{"formula": "ordered Ga0.5Al0.5P0.5As0.5", "sg": "Pmm2", "case": "+2.25% (100) biaxial strain, out-of-plane dimension fixed", "xc": "DFT (PBEsol)", "lowest zone-centre optic mode frequency (negative when imaginary) [cm-1]": 98.89}
{"formula": "Pd3PtNi6", "sg": "Cm", "case": "Cm site ordering, fraction of unlike pairs = 41%", "xc": "r2SCAN meta-GGA", "ρ_calc [g/cm3]": 11.41, "mean nearest-neighbour (NN) spacing [Å]": 2.496, "a [Å]": 15.37, "lattice constant b [Å]": 5.325, "cell parameter along the c axis [Å]": 6.341, "β (conventional cell) [deg]": 103.6}